First-principles data

a-SiO2 with a surface OH coverage of 4.1 per nm², reaction O-H* + Cu(hfac)2 → O-Cu(hfac)* + Hhfac (Cu(hfac)2 = bis(hexafluoroacetylacetonato)copper), 2.90 nm² cell, gas at 10 Pa / transition-state theory on r2SCAN+rVV10 (remark: this method missed its lab check on sticking probabilities; one patch of a glass that a learned potential made; the slab has a lower form) / log₁₀ of the net reaction rate per surface site (s⁻¹) at 150 °C, side reactions ignored -0.2 / log₁₀ of the net reaction rate per surface site (s⁻¹) at 250 °C, side reactions ignored 1.1 / log₁₀ of the net reaction rate per surface site (s⁻¹) at 350 °C, side reactions ignored 0.9 / log₁₀ of the net reaction rate per surface site (s⁻¹) at 450 °C, side reactions ignored 0.5
clean tungsten (110) surface, reaction [C5H15N2Si]* + Hf(NMe2)4 → NMe2* + [C5H15N2Si]Hf(NMe2)3* (Hf(NMe2)4 = tetrakis(dimethylamido)hafnium) at a full inhibitor layer of tris(dimethylamino)(methyl)silane (bound by SiMe(NMe2)3 → SiC5H15N2* + C2H6N*; 1.3 per nm²), 1.48 nm² cell, gas at 10 Pa / transition-state theory on r2SCAN+rVV10 (remark: not checked against measurements; from a constrained structure, not a true saddle; the final products' energy is unknown; with estimated vibrations) / log₁₀ of the net reaction rate per surface site (s⁻¹) at 150 °C, side reactions ignored -39.6 / log₁₀ of the net reaction rate per surface site (s⁻¹) at 250 °C, side reactions ignored -33.4 / log₁₀ of the net reaction rate per surface site (s⁻¹) at 350 °C, side reactions ignored -29.1
amorphous HfO2 with 6.7 OH per nm², reaction O-H* + Hf(OtBu)4 → O-Hf(OtBu)3* + tBuOH (Hf(OtBu)4 = tetrakis(tert-butoxo)hafnium) at a full inhibitor layer of (dimethylamino)trimethylsilane (bound by SiMe3(NMe2) + H* → SiC3H9* + C2H7N; 2.5 per nm²), 1.19 nm² cell, gas at 10 Pa / transition-state theory on ωB97M-V//r2SCAN+rVV10 (remark: not checked against measurements; a surface atom is drawn up, over an unknown barrier; an unconfirmed saddle; crowded by its periodic images; one patch of a glass that a learned potential made; the top may be a constrained point on the way into the layer; with estimated vibrations) / log₁₀ of the net reaction rate per surface site (s⁻¹) at 150 °C, side reactions ignored -10.4 / log₁₀ of the net reaction rate per surface site (s⁻¹) at 250 °C, side reactions ignored -9.7 / log₁₀ of the net reaction rate per surface site (s⁻¹) at 350 °C, side reactions ignored -9.2
clean ruthenium (0001) surface, reaction [C4H9S]* + CoCp2 → C5H5* + [C4H9S]Co(C5H5) (CoCp2 = bis(cyclopentadienyl)cobalt) at a full inhibitor layer of butanethiol (bound by BuSH → C4H9S* + ½ H2; 5.7 per nm²), less one molecule per cell,, 1.57 nm² cell, gas at 10 Pa / transition-state theory on r2SCAN+rVV10 (remark: not checked against measurements; from a constrained structure, not a true saddle; the separated products may be too high; the true top may be higher; with estimated vibrations) / log₁₀ of the net reaction rate per surface site (s⁻¹) at 150 °C, side reactions ignored -17.1 / log₁₀ of the net reaction rate per surface site (s⁻¹) at 250 °C, side reactions ignored -14.0 / log₁₀ of the net reaction rate per surface site (s⁻¹) at 350 °C, side reactions ignored -11.9
clean copper (111) surface, reaction [C4H9S]* + Cu(hfac)2 → hfac* + [C4H9S]Cu(hfac)* (Cu(hfac)2 = bis(hexafluoroacetylacetonato)copper) at a full inhibitor layer of butanethiol (bound by BuSH → C4H9S* + ½ H2; 6.1 per nm²), 1.48 nm² cell, gas at 10 Pa / transition-state theory on r2SCAN+rVV10 (remark: not checked against measurements; a higher saddle may lie on the way; a product has no bond to the surface, and might desorb; a surface atom is drawn up, over an unknown barrier; an inhibitor lifts off the surface, over an unknown barrier; from a constrained structure, not a true saddle; includes a rearrangement of the surface; the product can fall back, so it assumes a further step that takes 1 s; the top may be a constrained point on the way into the layer; with estimated vibrations) / log₁₀ of the net reaction rate per surface site (s⁻¹) at 150 °C, side reactions ignored -24.2 / log₁₀ of the net reaction rate per surface site (s⁻¹) at 250 °C, side reactions ignored -21.5 / log₁₀ of the net reaction rate per surface site (s⁻¹) at 350 °C, side reactions ignored -20.3
clean (100) surface of TiC, reaction Ru(EtCp)2 → C14H17Ru* + H* (by C-H scission; Ru(EtCp)2 = bis(ethylcyclopentadienyl)ruthenium) at a full inhibitor layer of butanethiol (bound by BuSH → C4H9S* + H*; 2.5 per nm²), 1.21 nm² cell, gas at 10 Pa / transition-state theory on r2SCAN+rVV10 (remark: not checked against measurements; an unconfirmed saddle; the product can fall back, so it assumes a further step that takes 1 s; with estimated vibrations) / log₁₀ of the net reaction rate per surface site (s⁻¹) at 150 °C, side reactions ignored -24.2 / log₁₀ of the net reaction rate per surface site (s⁻¹) at 250 °C, side reactions ignored -22.2 / log₁₀ of the net reaction rate per surface site (s⁻¹) at 350 °C, side reactions ignored -20.9
clean (100) surface of TiN, reaction [C6H6N]* + CCTBA → [C6H6N]Co2(CO)5(C6H10)* + CO (CCTBA = dicobalt hexacarbonyl tert-butylacetylene) at a full inhibitor layer of aniline (bound by aniline → C6H6N* + ½ H2; 4.5 per nm²), less one molecule per cell,, 1.78 nm² cell, gas at 10 Pa / transition-state theory on optB88-vdW//r2SCAN+rVV10 (remark: not checked against measurements; from a constrained structure, not a true saddle; the final products' energy is unknown; with estimated vibrations) / log₁₀ of the net reaction rate per surface site (s⁻¹) at 150 °C, side reactions ignored -23.1 / log₁₀ of the net reaction rate per surface site (s⁻¹) at 250 °C, side reactions ignored -19.1 / log₁₀ of the net reaction rate per surface site (s⁻¹) at 350 °C, side reactions ignored -16.4
Ge(100)-(2×1):H with one H per dimer atom, reaction Ge-H* + PH2(tBu) → Ge-PH(tBu)* + H2 (PH2(tBu) = (tert-butyl)phosphine), 1.28 nm² cell, gas at 10 Pa / transition-state theory on optB88-vdW//r2SCAN+rVV10 (remark: r2SCAN+rVV10 missed its lab check on sticking probabilities; with estimated vibrations) / log₁₀ of the net reaction rate per surface site (s⁻¹) at 150 °C, side reactions ignored -16.1 / log₁₀ of the net reaction rate per surface site (s⁻¹) at 250 °C, side reactions ignored -13.0 / log₁₀ of the net reaction rate per surface site (s⁻¹) at 350 °C, side reactions ignored -10.9 / log₁₀ of the net reaction rate per surface site (s⁻¹) at 450 °C, side reactions ignored -9.4
disordered RuO2 layer on Ru(0001), with 3.8 OH per nm² (a model of ruthenium's native oxide), reaction O-H* + Ru(chd)(CO)3 → O-Ru(CO)3(chd·H)* (Ru(chd)(CO)3 = tricarbonyl(1,3-cyclohexadiene)ruthenium), 1.57 nm² cell, gas at 10 Pa / transition-state theory on r2SCAN+rVV10 (remark: this method missed its lab check on sticking probabilities; a lower, reacted state exists; one patch of a glass that a learned potential made; other bonds change too; the product can fall back, so it assumes a further step that takes 1 s; with estimated vibrations) / log₁₀ of the net reaction rate per surface site (s⁻¹) at 150 °C, side reactions ignored -11.9 / log₁₀ of the net reaction rate per surface site (s⁻¹) at 250 °C, side reactions ignored -10.0 / log₁₀ of the net reaction rate per surface site (s⁻¹) at 350 °C, side reactions ignored -9.4 / log₁₀ of the net reaction rate per surface site (s⁻¹) at 450 °C, side reactions ignored -10.2
0.50 ML O/Mo(110) in the (2×1) phase (3-fold hollow sites), reaction MoCl5 → MoCl4* + Cl* at a full inhibitor layer of (dimethylamino)trimethylsilane (bound by SiMe3(NMe2) → SiC3H9* + C2H6N*; 1.1 per nm²), 1.82 nm² cell, gas at 10 Pa / transition-state theory on rev-vdW-DF2//r2SCAN+rVV10 (remark: not checked against measurements; an upper limit; other bonds change too; the inhibitors move aside, over an unknown barrier; with estimated vibrations) / log₁₀ of the net reaction rate per surface site (s⁻¹) at 250 °C, side reactions ignored 4.1 / log₁₀ of the net reaction rate per surface site (s⁻¹) at 400 °C, side reactions ignored 4.1 / log₁₀ of the net reaction rate per surface site (s⁻¹) at 550 °C, side reactions ignored 3.6
a-Al2O3 with a surface OH coverage of 7.2 per nm², reaction O-H* + MoO2Cl2 → O-MoO2Cl* + HCl at a full inhibitor layer of butylsilane (bound by SiH3(nBu) + H* → SiC4H11* + H2; 2.7 per nm²), 1.11 nm² cell, gas at 10 Pa / transition-state theory on optB88-vdW//r2SCAN+rVV10 (remark: not checked against measurements; one patch of a glass that a learned potential made; the slab has a lower form; with estimated vibrations) / log₁₀ of the net reaction rate per surface site (s⁻¹) at 250 °C, side reactions ignored 3.4 / log₁₀ of the net reaction rate per surface site (s⁻¹) at 400 °C, side reactions ignored 2.5 / log₁₀ of the net reaction rate per surface site (s⁻¹) at 550 °C, side reactions ignored 1.9
Cu2O(100) with 5.6 bridging OH per nm² (a model of copper's native oxide), carrying the product of O-H* + Mo(NtBu)2(NMe2)2 → O-Mo(NtBu)2(NMe2)* + HNMe2, reaction Mo(NtBu)2(NMe2)* + H2 → MoH(NtBu)2* + HNMe2, 1.43 nm² cell, gas at 10 Pa / transition-state theory on optB88-vdW//r2SCAN+rVV10 (remark: not checked against measurements; a higher saddle may lie on the way; an approximate top, which may be no true saddle) / log₁₀ of the net reaction rate per surface site (s⁻¹) at 150 °C, side reactions ignored -8.1 / log₁₀ of the net reaction rate per surface site (s⁻¹) at 250 °C, side reactions ignored -6.1 / log₁₀ of the net reaction rate per surface site (s⁻¹) at 350 °C, side reactions ignored -4.7 / log₁₀ of the net reaction rate per surface site (s⁻¹) at 450 °C, side reactions ignored -3.8
bare C54 TiSi2(001) surface, reaction MoCl5 → MoCl4* + Cl* at a full inhibitor layer of ethanol (bound by EtOH → C2H5O* + H*; 5.1 per nm²), 1.57 nm² cell, gas at 10 Pa / transition-state theory on rev-vdW-DF2//r2SCAN+rVV10 (remark: not checked against measurements; from a constrained structure, not a true saddle; the adsorbed precursor is ionized, so this holds only at about one per cell; the inhibitors move aside, over an unknown barrier; the product can fall back, so it assumes a further step that takes 1 s; the slab has a lower form; the top may be a constrained point on the way into the layer; with estimated vibrations) / log₁₀ of the net reaction rate per surface site (s⁻¹) at 250 °C, side reactions ignored 2.1 / log₁₀ of the net reaction rate per surface site (s⁻¹) at 400 °C, side reactions ignored -1.4 / log₁₀ of the net reaction rate per surface site (s⁻¹) at 550 °C, side reactions ignored -3.6
(0001) facet of wurtzite-type ZnO bearing 5.6 bridging hydroxyl (OH) groups per square nanometer, reaction RuCp2 → Ru(C5H5)* + C5H5* (RuCp2 = bis(cyclopentadienyl)ruthenium), 1.08 nm² cell, gas at 10 Pa / transition-state theory on optB88-vdW//r2SCAN+rVV10 (remark: r2SCAN+rVV10 missed its lab check on sticking probabilities; crowded by its periodic images; from a constrained structure, not a true saddle; the polar slab has an unscreened field; the product can fall back, so it assumes a further step that takes 1 s; with estimated vibrations) / log₁₀ of the net reaction rate per surface site (s⁻¹) at 150 °C, side reactions ignored -19.2 / log₁₀ of the net reaction rate per surface site (s⁻¹) at 250 °C, side reactions ignored -18.2 / log₁₀ of the net reaction rate per surface site (s⁻¹) at 350 °C, side reactions ignored -17.5 / log₁₀ of the net reaction rate per surface site (s⁻¹) at 450 °C, side reactions ignored -16.9
amorphous Si2N2O (1.7 NH2/nm², 3.4 OH/nm², 3.4 NH/nm²), reaction N-H* + Mo(PhEt)2 → N-Mo(PhEt)(PhEt·H)* (Mo(PhEt)2 = bis(ethylbenzene)molybdenum), 1.18 nm² cell, gas at 10 Pa / transition-state theory on ωB97M-V//r2SCAN+rVV10 (remark: r2SCAN+rVV10 missed its lab check on sticking probabilities; a lower path may exist; crowded by its periodic images; its edge-sharing tetrahedra may be unusually reactive; one patch of a glass that a learned potential made; the product can fall back, so it assumes a further step that takes 1 s; the slab has a lower form; with estimated vibrations) / log₁₀ of the net reaction rate per surface site (s⁻¹) at 150 °C, side reactions ignored -28.1 / log₁₀ of the net reaction rate per surface site (s⁻¹) at 250 °C, side reactions ignored -25.6 / log₁₀ of the net reaction rate per surface site (s⁻¹) at 350 °C, side reactions ignored -23.8 / log₁₀ of the net reaction rate per surface site (s⁻¹) at 450 °C, side reactions ignored -22.6
amorphous WO3 with an OH density of 4.1 nm⁻², as a model of native W oxide, reaction O-H* + Ru(EtCp)(dmpd) → O-Ru(dmpd)* + EtCpH (Ru(EtCp)(dmpd) = (2,4-dimethylpentadienyl)(ethylcyclopentadienyl)ruthenium), 1.46 nm² cell, gas at 10 Pa / transition-state theory on rev-vdW-DF2//r2SCAN+rVV10 (remark: this method missed its lab check on sticking probabilities; one patch of a glass that a learned potential made) / log₁₀ of the net reaction rate per surface site (s⁻¹) at 150 °C, side reactions ignored -0.6 / log₁₀ of the net reaction rate per surface site (s⁻¹) at 250 °C, side reactions ignored -0.8 / log₁₀ of the net reaction rate per surface site (s⁻¹) at 350 °C, side reactions ignored -0.9 / log₁₀ of the net reaction rate per surface site (s⁻¹) at 450 °C, side reactions ignored -1.0